Mo3SSe3Te2, two-dimensional (2D) nanosheet, under an in-plane biaxial strain of +0.5% by HSE06@PBE (remark: doubtful) -> VBM depth below vacuum 5.35 eV